Compound  Symmetry  Case  Theory  Shortest Zn–C distance around Zn (×4) [Å]  Longitudinal force constant ΦL(Zn–C) for the 4 C atoms nearest to Zn [eV/Å²]
3C-SiC  F-43m  Zn on Si's site, charge -2  r²SCAN  2.03  6.2